Simulation summary

Q: What does ωB97X-D3(BJ) give for gaseous MoF5(NH2)⁺ (doublet, cation of: amidopentafluoromolybdenum)?
A: The maximum Hirshfeld spin population on a single F atom is 0.01 and the Hirshfeld spin on NH2 is 0.95.

Q: What does ωB97X-D3(BJ) give for gaseous CF3COOH⁺ (doublet, cation of: trifluoroacetic acid)?
A: The maximum Hirshfeld spin population on a single F atom is 0.08, the minimum C atomic spin population (Hirshfeld) is 0.11, the maximum Hirshfeld spin population on a single C atom is 0.17, the spin population (Hirshfeld) of the OH moiety is 0.05 and the Hirshfeld spin population of the oxygen atom with no attached hydrogen is 0.46.